First-principles data

Within r²SCAN+rVV10, α-In2Se3-type monolayer Ga2S2Se (S-Ga-Se-Ga-S, bottom to top) (polar start, lower cation fourfold and upper cation sixfold coordinated, relaxed) (remark: not checked against measurements) is found to have a separation of the two outermost atomic planes of 6.10 angstrom, a vertical position of the middle anion relative to the mean of the two metal heights (positive up) of 0.338 angstrom, an out-of-plane 2D polarisation (positive upwards) of -12.81 pC/m and a vacuum-to-vacuum electrostatic potential step (top minus bottom) of -1.446 V. Within r2SCAN, an O atom (bonded to 2 In and 1 Ga; 2.77 Å from the defect) at an O vacancy (charge 0; the missing O was bonded to 2 In and 1 Ga; nearest metals Ga at 1.6 Å, In at 1.7 Å, In at 2.7 Å, In at 2.9 Å and Ga at 3.4 Å) in amorphous In-Ga oxide (In:Ga = 1:2) (remark: not checked against measurements; a learned potential made the glass; with the core hole its sign may differ) is found to have an initial-state O 1s core-level binding energy shift relative to the O average in the defect-free film of -0.53 eV and an initial-state ΔBE(O 1s) vs. the same atom without the defect of 0.01 eV. Within HSE06//r²SCAN+rVV10, the removal of one surface atom as SiI4(g) on I-exchanged Si(110):H (one H per top Si atom) with 4.8 H per nm² converted to I (in-plane supercell area: 1.25 nm2) (remark: not checked against measurements; an upper bound) is found to have a lowest-energy removal cost among the sites examined, any ligands taken off the surface of 5.18 eV. An O atom (bonded to 3 In; 3.85 Å from the defect) at an O vacancy holding one H (charge -1; as H on metal; the missing O was bonded to 3 In; nearest metals In at 1.7 Å, In at 1.9 Å, In at 2.2 Å, In at 3.3 Å and In at 3.7 Å) in amorphous In2O3 (a-In2O3) was studied in LAK on r²SCAN geometries (remark: such values missed their lab check; a learned potential made the glass; the structure isn't a minimum in HSE06; it may ionize in a larger cell; metals trap two of the electrons, and in HSE06 such forms are almost never as stable as charge +1), where its ¹⁷O quadrupolar coupling constant C_Q equals 4.24 MHz.